First-principles data

r2SCAN molecular dynamics predicts that the recoil ejection of HfF from the surface of monoclinic-phase HfO2 (-111), bare, then loaded with HF at 3.1 per square nanometre (T = 0 K, supercell area 1.31 nm², outward normal recoil of the whole HfF species, with its Hf atom 2.23 Å deeper than the topmost atom and 5 Hf–O bonds to the surface) (remark: not checked against measurements; it probably comes clear as an ion, and the cost of making it neutral is counted) has an outward kinetic energy left to the HfFO2 once it has escaped (estimated after a recoil of 25.49 eV) of 0.28 eV.